## SrLaTi2O6 (I-42m, tetragonal)
r²SCAN+U results
ρ_calc: 5.73 g/cc